[r²SCAN+rVV10] Cl6CsNbTl (C2/c): mean spins with what they induce (Nb) = 1 μB
[r²SCAN] Cu3Li2O8Sb (R-3): mean Bader basin volume (Li) = 3.5 Å³, mean Bader basin volume (Cu) = 8.7 Å³, mean Bader basin volume (Sb) = 8.8 Å³, mean Bader basin volume (O) = 13.8 Å³
[r²SCAN] AgAuZn6 (P-6m2): unscreened plasma energy of free electrons = 8.48 eV, least unscreened plasma energy over polarisations = 8.40 eV, lowest plasmon = 12.50 eV, plasmonic quality −ε1/ε2 at 633 nm = 0.17, sunlight absorbed by an opaque piece = 23 %, daylight through a 10 nm film = 13 %
[r²SCAN] MoPt6Ta (Pmm2): colour CIELAB (L*) = 81, colour CIELAB (a*) = 1, colour CIELAB (b*) = -2, colour CIELAB (C*) = 3